According to r2SCAN+rVV10 with HSE06 band edges, Br_Se in 2H-WSe2 (P6_3/mmc) (at the chemical-potential limit giving the lowest formation energy, Δμ(Br) = -1.08 eV, Δμ(Se) = -0.92 eV (elemental references)) (remark: not checked against measurements) has an E_f(q = +1, E_F = E_VBM) of 0.81 eV, an E_f(q = -1, E_F = E_VBM) of 3.59 eV and a formation energy with the Fermi level at midgap of 1.56 eV. According to LC-ωPBE-D3(BJ)/SMD//B3LYP-D4, the aqueous cleavage of the Ge-O bond of Ge(OH)3-OSiH3 (a cluster model of SiGe's oxide) by NH3 (3 further explicit waters, etchant at 1 mol/L, an alternative to the lowest path found, associative path) (remark: this method missed its lab check) has a free energy of activation ΔG_act (25 °C, max. rise from reactants or any prior minimum) of 83.6 kJ mol⁻¹.